tetragonal SnGe$_{3}$ (tin germanide) (I$\bar{4}$2d, no. 122), H$_{\mathrm{i}}^{0}$ center, supercell of 32 atoms; r2SCAN+SOC; density of states within about 0.4 eV of the Fermi level: 0.142 states/eV per atom
rhombohedral Ca-Rh-Al compound Ca$_{2}$RhAl$_{3}$ (R$\bar{3}$m, no. 166); BLYP; density of states within about 0.4 eV of the Fermi level: 0.523 states/eV per atom
rhombohedral Y$_{8}$SbTe$_{4}$Se$_{3}$ (R$\bar{3}$m, no. 166); DFT (PBEsol); density of states within about 0.4 eV of the Fermi level: 0.442 states/eV per atom
tetragonal Au-Cu-In compound AuCuIn (I4mm, no. 107), Sn$_{\mathrm{In}}$ center, 20% Sn-doped; LAK; density of states within about 0.4 eV of the Fermi level: 0.284 states/eV per atom
CuMnSeTe (Cm), neutral Mn-on-Cu antisite, 32-atom cell; HSE06 hybrid DFT; density of states within about 0.4 eV of the Fermi level: 0.344 states/eV per atom; spin polarisation near the Fermi level: 4.27 %; net spin moment of the cell: 4.295 μB; largest spin moment on one atom: 4.347 μB
tetragonal Mg$_{6}$In$_{2}$N (magnesium indium nitride) (P4/mmm, no. 123), Sn$_{\mathrm{In}}$ center, 1/8 substitution; OFR2; density of states within about 0.4 eV of the Fermi level: 0.325 states/eV per atom
V6CrGa (Pm-3), In substituting for Ga, 1 in 4; r2SCAN meta-GGA; density of states within about 0.4 eV of the Fermi level: 1.041 states/eV per atom
trigonal Zr$_{8}$Al$_{2}$C$_{3}$N$_{3}$ (P$\bar{3}$m1, no. 164), V$_{\mathrm{N}}^{0}$ center (site 1 of 2), supercell of 48 atoms; r2SCAN meta-GGA; density of states within about 0.4 eV of the Fermi level: 0.312 states/eV per atom